formula, space group, case, functional, remark, ballistic conductance per unit width [G₀/nm], area-specific ballistic conductance G_bal/A [×10¹⁵ S/m²], conductance per unit cross section relative to bulk in the ballistic limit, σ/σ_bulk (same constant τ)
Ir, "Fm-3m, cubic", "free-standing (100) nanofilm (thickness 0.96 nm), 5 atomic layers, 300 K, current along [001]", PBEsol + non-self-consistent spin-orbit coupling on rescaled r2SCAN geometries, not checked against measurements, 18.6, 1.51, 0.773, 0.587